{"compound": "(110)-oriented Mo with a (2×1) superstructure of O in threefold hollows (one O per two surface Mo atoms)", "system": "bis(ethylcyclopentadienyl)ruthenium adsorbed on a full inhibitor layer of butanethiol (bound by BuSH → C4H9S* + ½ H2; 5.0 per nm²), lateral cell area 1.82 nm², under 10 Pa of gas", "method": "transition-state theory on rev-vdW-DF2//r2SCAN+rVV10", "remark": "not checked against measurements; with estimated vibrations", "log₁₀ of the equilibrium fractional surface coverage of the undissociated molecule at 250 °C, reactions excluded": -8.4}
{"compound": "clean TiN(100)", "system": "reaction Ru(tmm)(CO)3 → Ru(tmm)(CO)2* + CO* (Ru(tmm)(CO)3 = tricarbonyl(trimethylenemethane)ruthenium) at a full inhibitor layer of diethyl sulfide (bound by Et2S → C2H5S* + C2H5*; 2.2 per nm²), less one molecule per cell,, lateral cell area 1.78 nm², under 10 Pa of gas", "method": "transition-state theory on optB88-vdW//r2SCAN+rVV10", "remark": "not checked against measurements; from a constrained structure, not a true saddle; the product can fall back, so it assumes a further step that takes 1 s; with estimated vibrations", "log10 of the net turnover frequency in s⁻¹ at 150 °C, neglecting competing reactions": -2.5, "log10 of the net turnover frequency in s⁻¹ at 250 °C, neglecting competing reactions": -4.6, "log10 of the net turnover frequency in s⁻¹ at 350 °C, neglecting competing reactions": -6.0}
{"compound": "bare C54 TiSi2(001) surface", "system": "reaction C4H10O3P* + H2 → BuPO3H2 + H* at a full inhibitor layer of butylphosphonic acid (bound by BuPO3H2 → PC4H10O3* + H*; 3.8 per nm²), 1.57 nm² surface unit cell", "method": "r2SCAN+rVV10", "remark": "this method missed its lab check on layers' densities and losses; a higher saddle may lie on the way; the slab has a lower form", "activation barrier relative to the adsorbed state [eV]": 0.81, "transition-state level, with the zero of energy at the separated reactants [eV]": 0.79}
{"compound": "Ru (0001), bare", "system": "dicobalt hexacarbonyl tert-butylacetylene adsorbed on a full inhibitor layer of (dimethylamino)trimethylsilane (bound by SiMe3(NMe2) → SiC5H14N* + ½ H2; 1.9 per nm²), less one molecule per cell,, 1.57 nm² surface unit cell", "method": "optB88-vdW//r2SCAN+rVV10", "remark": "not checked against measurements", "molecular adsorption energy (negative if bound) [eV]": -6.22}
{"compound": "hydroxylated wurtzite ZnO(0001), with 5.6 bridging OH per nm²", "system": "reaction SiMe3(NMe2) → SiMe3* + NMe2* (SiMe3(NMe2) = (dimethylamino)trimethylsilane), 1.08 nm² cell", "method": "rev-vdW-DF2//r2SCAN+rVV10", "remark": "r2SCAN+rVV10 missed its lab check on barriers; a lower path may exist; an unconfirmed saddle; the polar slab has an unscreened field; the saddle may be that of another motion", "transition-state level, with the zero of energy at the separated reactants [eV]": -0.06}
{"compound": "methylated amorphous SiO2 (a model of SiOCH), with 2.8 Si-CH3 and 1.4 OH per nm²", "system": "reaction O-H* + Ir(MeCp)(chd) → O-Ir(chd)* + MeCpH (Ir(MeCp)(chd) = (1,3-cyclohexadiene)(methylcyclopentadienyl)iridium) at a full inhibitor layer of (dimethylamino)trimethylsilane (bound by SiMe3(NMe2) + H* → SiC3H9* + C2H7N; 0.7 per nm²), 1.45 nm² cell, gas at 10 Pa", "method": "transition-state theory on ωB97M-V//r2SCAN+rVV10", "remark": "not checked against measurements; one patch of a glass that a learned potential made; the slab may have a lower form; with estimated vibrations", "Arrhenius activation energy at 250 °C, relative to the adsorbed state [eV]": 2.06, "base-10 logarithm of the unimolecular rate constant from the adsorbed state in s⁻¹ at 250 °C": -6.6, "log10 of the reverse rate constant in s⁻¹ at 250 °C": 7.0, "Arrhenius desorption energy E_des of the gaseous product, T = 250 °C [eV]": 1.09, "log10 of the desorption rate constant of the gaseous product in s⁻¹ at 250 °C": 7.8, "log10 γ (γ = reaction probability per collision) at 250 °C": -18.7}
{"compound": "a-Al2O3 with an OH site density of 7.2 sites/nm²", "system": "bis(acetylacetonato)dicarbonylruthenium adsorbed, lateral cell area 2.22 nm², under 10 Pa of gas", "method": "transition-state theory on optB88-vdW//r2SCAN+rVV10", "remark": "not checked against measurements; one patch of a glass that a learned potential made; the slab has a lower form", "log₁₀ of the equilibrium fractional surface coverage of the undissociated molecule at 250 °C, reactions excluded": -1.9}
{"compound": "a-Si3N4 slab terminated by NH2 (4.3 nm⁻²) and NH (4.3 nm⁻²)", "system": "tricarbonyl(trimethylenemethane)ruthenium adsorbed on a full inhibitor layer of 1,2-ethanedithiol (bound by ethanedithiol + NH2* → C2H5S2* + NH3; 3.4 per nm²), less one molecule per cell,, 1.16 nm² surface unit cell", "method": "transition-state theory on HSE06-D3(BJ)//r2SCAN+rVV10", "remark": "not checked against measurements; one patch of a glass that a learned potential made; the reference layer relaxed to a lower form; the slab has a lower form; with estimated vibrations", "activation energy of non-dissociative desorption at 250 °C (Arrhenius) [eV]": 0.72, "log10 of the rate coefficient for molecular desorption in s⁻¹ at 150 °C": 8.9, "log10 of the rate coefficient for molecular desorption in s⁻¹ at 250 °C": 10.6, "log10 of the rate coefficient for molecular desorption in s⁻¹ at 350 °C": 11.7}